Compound & Symmetry & Method & Result \\
\hline
Ag2 In1 Sr2 & C2/m, monoclinic & r2SCAN meta-GGA & width of the photon-energy range with hyperbolic dispersion 0.00 eV; mean ε2 over 800–2500 nm (interband only, no Drude term) 38 \\
Ba2 Pb1 S4 Sr1 & Imma, orthorhombic & r²SCAN+rVV10 & CBM effective mass 0.54 m0 \\